Calculated properties

- nickeline (NiAs) (space group P63/mmc), +3% biaxial strain in the (10-10) plane: LDA (remark: without LO-TO splitting) top optical phonon 274 cm-1